First-principles data

Y15VO18(O2)7 in Cm, non-spin-polarized | r²SCAN | volumetric mass density 5.13 g/cc | atomization energy per atom 6.45 eV per atom
MgScAlO4 in P2/m | r²SCAN | volumetric mass density 3.54 g/cc | energy above the lowest-energy combination of other phases 36 meV per atom | atomization energy per atom 6.35 eV per atom
Sr2Au2Bi in Cmmm | r2SCAN+rVV10 | volumetric mass density 9.27 g/cc | energy above the lowest-energy combination of other phases 11 meV per atom | atomization energy per atom 3.68 eV per atom | DOS(EF) 0.27 per eV per atom
FeCo6 in I4/mmm | r²SCAN | volumetric mass density 8.75 g/cc | energy above the lowest-energy combination of other phases 7 meV per atom | atomization energy per atom 4.78 eV per atom | DOS(EF) 0.80 per eV per atom
LiYI4 in P2/c | r²SCAN | volumetric mass density 4.17 g/cc | energy above the lowest-energy combination of other phases 39 meV per atom | atomization energy per atom 3.31 eV per atom
alpha-thallium | r2SCAN+rVV10 | volumetric mass density 11.69 g/cc | atomization energy per atom 2.35 eV per atom | DOS(EF) 0.393 per eV per atom; vs measured: density = 11.8 g/cm³ (hcp, 293 K), cohesive energy = 43 kcal/mol, or 1.86 eV per atom (hcp, heat of sublimation)
UMoO6 (uranyl molybdate) in P21/c | r2SCAN+rVV10 | volumetric mass density 5.74 g/cc | energy above the lowest-energy combination of other phases -12 meV per atom | atomization energy per atom 6.32 eV per atom
Ag24OsP7Te32 in P1 | r2SCAN+rVV10 | volumetric mass density 6.36 g/cc | energy above the lowest-energy combination of other phases 135 meV per atom | atomization energy per atom 2.91 eV per atom | DOS(EF) 0.00 per eV per atom
Ti7SnV16O32 in I-42m | r2SCAN+U | volumetric mass density 4.73 g/cc | energy above the lowest-energy combination of other phases 46 meV per atom
Ag(C6H6)(ClO4) in Cmcm | r2SCAN+rVV10 | volumetric mass density 2.68 g/cc | energy above the lowest-energy combination of other phases 669 meV per atom | atomization energy per atom 4.29 eV per atom
skutterudite Sn3Ir2Se3 | r2SCAN+rVV10 | volumetric mass density 8.95 g/cc | energy above the lowest-energy combination of other phases -58 meV per atom | atomization energy per atom 4.74 eV per atom; vs measured: density = 9.054 g/cm³ (rhombohedral, calculated from X-ray cell)
Sr2YRuO6 in P21/c | r²SCAN | volumetric mass density 5.60 g/cc | energy above the lowest-energy combination of other phases -25 meV per atom | atomization energy per atom 5.84 eV per atom
BaZn2O3 in Cmc21 | r2SCAN+rVV10 | volumetric mass density 5.93 g/cc | energy above the lowest-energy combination of other phases 6 meV per atom | atomization energy per atom 4.42 eV per atom
Ti2SiC MAX phase | r²SCAN | volumetric mass density 4.38 g/cc | energy above the lowest-energy combination of other phases 32 meV per atom | atomization energy per atom 6.27 eV per atom | DOS(EF) 0.35 per eV per atom
Cu3Mo2O8(OH)2 in P-1 | r2SCAN+U | volumetric mass density 4.36 g/cc | energy above the lowest-energy combination of other phases 0 meV per atom; vs measured: Cu3Mo2O8(OH)2 (lindgrenite, P21/c): density = 4.26 g/cm³
ScTiN in Pnma | r²SCAN | volumetric mass density 4.15 g/cc | energy above the lowest-energy combination of other phases 106 meV per atom | atomization energy per atom 5.86 eV per atom | DOS(EF) 0.51 per eV per atom
PbIn4Te7 in Pmn21 | r2SCAN+rVV10 | volumetric mass density 5.75 g/cc | energy above the lowest-energy combination of other phases 28 meV per atom | atomization energy per atom 3.01 eV per atom
CuPtO2 in Pmna | r²SCAN | volumetric mass density 10.24 g/cc | energy above the lowest-energy combination of other phases -33 meV per atom | atomization energy per atom 4.49 eV per atom
Th4Os2I3 in P-3m1 | r2SCAN+rVV10 | volumetric mass density 9.64 g/cc | atomization energy per atom 6.14 eV per atom | DOS(EF) 0.52 per eV per atom
Ca16BiMo15O48 in P1 | r2SCAN+U | volumetric mass density 5.21 g/cc | energy above the lowest-energy combination of other phases 30 meV per atom
FeN (iron mononitride) in F-43m | r²SCAN | volumetric mass density 5.31 g/cc | energy above the lowest-energy combination of other phases -114 meV per atom | atomization energy per atom 4.88 eV per atom
Ag2HgSiTeSe3 in P1 | r2SCAN+rVV10 | volumetric mass density 6.46 g/cc | energy above the lowest-energy combination of other phases 41 meV per atom | atomization energy per atom 3.06 eV per atom
CaSiF6 in R-3 | r²SCAN | volumetric mass density 2.80 g/cc | energy above the lowest-energy combination of other phases -65 meV per atom | atomization energy per atom 5.27 eV per atom; vs measured: CaSiF6 (phase not stated): density = 2.66 g/cm³ (291 K)
TiTa24W7 in Fmmm | r²SCAN | volumetric mass density 16.86 g/cc | energy above the lowest-energy combination of other phases 9 meV per atom | atomization energy per atom 7.90 eV per atom | DOS(EF) 0.90 per eV per atom